the surface reaction N$_{2}$O_ads → NO_ads + N_ads on single-crystal Co(0001) was studied in RPBE//rev-vdW-DF2 (remark: not checked against measurements), where its energy change of the surface reaction, each species adsorbed on its own equals -1.63 eV.
the (110) boundary between ferroelectric domains with polarizations 180° apart in tetragonal PbTiO$_{3}$ (held at its room-temperature lattice) was studied in LDA on r2SCAN+rVV10 geometries (remark: not checked against measurements), where its γ$_{DW}$ equals 173.5 mJ/m².
Within rev-vdW-DF2//r2SCAN+rVV10, Cr(CO)$_{6}$ adsorbed on the amorphous Al$_{2}$O$_{3}$ surface carrying 7.2 OH per square nanometre (coverage 0.90 × 10¹⁴ cm⁻², molecular state) (remark: not checked against measurements; one small patch, and a learned potential made the glass; the surface is metastable, as it has a lower form; a bond of the surface opens) is found to have a binding energy to the surface (negative if bound) of -0.61 eV.
Within DFT-r2SCAN, the (31-42) twin boundary in WC-type TaN (remark: not checked against measurements) is found to have a work of separation of the perfect crystal along the grain boundary planes of 6.74 J/m².
Within RPBE//rev-vdW-DF2, the decomposition of adsorbed SiHI$_{3}$ to adsorbed SiHI$_{2}$ and adsorbed I on the silicon-terminated (10$\bar{1}$1) face of hexagonal MoSi$_{2}$ (remark: the saddle is mainly another motion than the bond's breaking; further bonds break past the saddle) is found to have a transition-state energy referenced to the vapor-phase reactant of 0.70 eV.
Within r2SCAN+rVV10, In,Ta-codoped polar orthorhombic Hf$_{0.5}$Zr$_{0.5}$O$_{2}$ (Pca2₁) with 12.5% In and 12.5% Ta on the cation sites (no applied stress, one quasirandom Hf$_{12}$Zr$_{12}$In$_{4}$Ta$_{4}$O$_{64}$ supercell, lowest-energy route found for polarity inversion of 32 f.u., path unconstrained) is found to have a saddle-point volume per cation site of 33.55 Å^3 and a calculated energy gap (at the transition state) of 4.21 eV.
A surface Ru atom (bonded to 6 Al and 4 Ru, and to 2 I and Ti of the adsorbate; 0.4 Å above the adsorbate-free surface's top heavy atom) beside intact adsorbed TiI4 on pristine RuAl(110) (coverage = 1.00/nm2) was studied in r2SCAN ΔSCF on r2SCAN+rVV10 geometries (remark: its lab check passed, but had no case like this; partly dissociated, with a bond stretched by over 18%; its calibration, in a metal, may not carry over; at best metastable, as a reacted form is lower), where its Fermi-referenced Ru 3d5/2 XPS binding energy calibrated to a single measured peak equals 279.06 eV.
wurtzite GaN with Li on 4.17% of the cation sites and P on 4.17% of the cation sites (stress-free, one quasi-random Ga44Li2P2N48 cell) was studied in r2SCAN+rVV10, where its density equals 5.902 g/cm3, its effective frequency of polar phonons polarised perpendicular to c equals 539 cm⁻¹ and its effective polar phonon frequency along c equals 520 cm⁻¹.
Within DFT-r2SCAN, a Pt-for-Ti substitution (Pt$_{\mathrm{Ti}}$) in Ti$_{5}$Si$_{3}$ in No. 193 (most favorable crystallographically distinct site) (remark: not checked against measurements; a lower electronic state may exist) is found to have an E$_{sol}$(Pt), μ_Pt = E$_{bulk}$(Pt), μ_Ti = E$_{bulk}$(Ti) of 0.42 eV.
An In atom (bonded to 5 O and 1 H; to 5 O without the defect; 2.33 Å from the defect) at interstitial H (charge -1; as H on metal; nearest metals In at 1.9 Å, In at 2.3 Å, Zn at 2.6 Å, Zn at 2.9 Å and In at 3.2 Å) in amorphous oxide of In and Zn in the atomic ratio 5:1 was studied in DFT-r2SCAN (remark: such values missed their lab check, which had only other elements; a learned potential made the glass; usually not the lowest form at this charge), where its ¹¹⁵In C_Q equals -233 MHz and its quadrupolar asymmetry equals 0.85.
Within r2SCAN+rVV10, a La-for-W substitution (La$_{\mathrm{W}}$) in 2H-WSe$_{2}$ is found to have a net atomic charge of La from Bader analysis, defect charge state 0 of 1.50 e, a net atomic charge of La from Bader analysis, defect charge state -1 of 1.48 e, a net atomic charge of La from Bader analysis, defect charge state -2 of 1.44 e and a net atomic charge of La from Bader analysis, defect charge state -3 of 1.41 e.
an isolated neutral As–Rh atom pair (most stable electronic state found, E = 0 for the dissociated atoms) was studied in scalar-relativistic LDA (remark: not checked against measurements), where its energy relative to the separated atoms at R = 0.7 Å equals 678.4 eV, its energy relative to the separated atoms at R = 0.8 Å equals 414.9 eV, its energy relative to the separated atoms at R = 0.9 Å equals 259.1 eV, its energy relative to the separated atoms at R = 1 Å equals 161.5 eV, its energy relative to the separated atoms at R = 1.1 Å equals 98.65 eV and its energy relative to the separated atoms at R = 1.2 Å equals 59.01 eV.
Within transition-state theory on CCSD(T)//PBE0-D3(BJ), the gas-phase reaction Li(iPr-amd) + H2O → Li(OH) + HiPr-amd (iPr-amd: N,N'-diisopropylacetamidinato) (remark: not checked against measurements; the saddle lies below the separated products; the reactants first form a complex; the barrier from the reactants' complex may be much higher) is found to have a log10 of the rate per molecule in s⁻¹ at a co-reactant partial pressure of 100 Pa and 200 °C of 3.2, a log10 of the rate per molecule in s⁻¹ at a co-reactant partial pressure of 100 Pa and 300 °C of 4.0 and a log10 of the rate per molecule in s⁻¹ at a co-reactant partial pressure of 100 Pa and 400 °C of 4.5.
Within ωB97M-V/SMD//B3LYP-D4, the aqueous cleavage of the Si-O bond of Si(OSiH3)3-OH (a cluster model of SiO2) by H3PO4 (3 further explicit waters, etchant at 1 mol/L, an alternative to the lowest path found, associative path) (remark: this method missed its lab check) is found to have a Gibbs energy of activation at 25 °C taken as the largest increase from the reactants or any preceding minimum of 76.2 kJ mol⁻¹.
Within PBE0-D3(BJ), gaseous HfCp(NH2)3 is found to have a min. d(Hf-C) (central atom–ligand) of 2.480 Å, a largest Hf-C separation between central Hf and a ligand C of 2.562 Å, a central-atom-to-ligand Hf-N distance of 2.038 Å, an intrinsic atomic orbital partial charge on the central hafnium of 1.40 e and a QTAIM atomic charge q(Hf) at the central atom of 2.44 e.
Within CCSD(T)//ωB97X-D3(BJ), the gas-phase dissociative electron attachment e⁻ + AsH2(OiPr) → AsH(OiPr) + H⁻ (remark: not checked against measurements) is found to have a thermodynamic threshold (T = 0 K) of 2.22 eV.